We ran r2SCAN on r2SCAN+rVV10 geometries on a free-standing (010) film of 4 cation layers cut from brookite (Pbca) TiO2 (indexed on a 9.2 × 5.4 × 5.1 Å cell, bare) (remark: not checked against measurements; these methods wrongly put other TiO2 phases below rutile) and found that its relative energy E_rel (bulk P42/mnm rutile = 0) is 356.4 meV per cation and its energy of the parent bulk crystal relative to bulk rutile (P42/mnm) is -28.7 meV per cation.